Computed values

Compound  System  Theory  Remark  log10 of the ZPE-corrected reverse rate constant in s⁻¹ at 125 °C  log10 of the ZPE-corrected reverse rate constant in s⁻¹ at 400 °C
near-interface Zn-O bond in amorphous Al2O3/ZnO(11-20)  0.1 Å into the ZnO from interface 1, total charge 0, reaction: Zn-O + H2 → Zn-H + H-O  HSE06 + transition-state theory with a kT/h prefactor  one path at one site in one model; not checked against measurements  7.9  10.2
a Si dangling bond (backed by three Si) near the interface of Si2N2O on Si(001)  1.0 Å into the Si from interface 2, total charge 0, reaction: Si• + H2O → Si-OH + H  LC-ωPBE + transition-state theory with a kT/h prefactor  one path at one site in one model; the bonds that change differ from those named; the released atom ends up bonded, not free; not checked against measurements  -5.9  2.0
three-coordinated Si defect (2 × Si, 1 × O neighbors) near the interface of Si(001) with HfSiO4  0.7 Å into the Si from interface 1, the upper (001) face of Si against HfSiO4, total charge +1, reaction: Si-H → bare Si + H in a nearby bond  HSE06 + transition-state theory with a kT/h prefactor  one path at one site in one model; this method missed its lab check  3.7  7.7
vacant O site near the junction of GeO2 with the (001) surface of Ge  2.1 Å into the amorphous GeO2 from interface 1, total charge 0, reaction: Ge-Ge + HF → Ge-F + H-Ge  r2SCAN+rVV10 + transition-state theory with a kT/h prefactor  one path at one site in one model; not checked against measurements  -5.9  2.0